Computed values

MGGAC run on ZrTeS4 in P2/m, #10, under +5.4% shear between [100] and [010] finished: calculated minimum direct band gap = 1.421 eV
HSE06 hybrid DFT run on ordered Sn0.75Ge0.25C in Amm2, #38 (remark: doubtful: it includes the strain energy of another functional's geometry) finished: GeC–SnC mixing energy (P42/mnm endmembers as reference) = 46.59 meV/atom
r2SCAN+D4 run on NaAgBr2 in R-3m, #166 (remark: doubtful: it includes the strain energy of another functional's geometry) finished: ΔHf = -1.2 eV/atom
DFT (PBEsol) run on Ba2SiSe4 in P21/m finished: cell volume per atom = 29 Å³/atom
SevenNet-0 (machine-learned potential) run on Gd3AlC in Pm-3m, #221, (001) in-plane biaxial strain of -1.2% finished: elastic strain energy = 3.468 meV/atom, mean in-plane stress σ∥ (positive = tensile) = -1.997 GPa
r2SCAN+D3(BJ) run on w-BN, +1% biaxial (11-20) strain at constant perpendicular cell length finished: elastic strain energy = 3.667 meV/atom, mean in-plane stress σ∥ (positive = tensile) = 10.44 GPa
MACE-MPA-0+D3(BJ) (machine-learned potential) run on MgZnSnO4 in Imma, #74 finished: compression modulus = 144 GPa
HSE06 hybrid DFT run on LuWF6 in Fm-3m, #225 finished: calculated bandgap energy = 0.0 eV
HSE06 hybrid DFT run on SrCdC2N4 in P2/m, #10 (remark: doubtful: it includes the strain energy of another functional's geometry) finished: CdCN2–SrCN2 mixing energy (R-3m endmembers as reference) = 21.27 meV/atom
HSE06 hybrid DFT run on SrMg2H6 in P4/mmm, #123 finished: calculated minimum direct band gap = 3.774 eV
HISS run on beta-Sn finished: D(E) averaged from about 0.4 eV below to about 0.4 eV above EF = 0.390 states/eV per atom
DFT (PBEsol) run on antiperovskite Lu3InN in Pm-3m finished: electron-phonon coupling constant λ = 0.206, electron mean free path at 300 K = 10.84 nm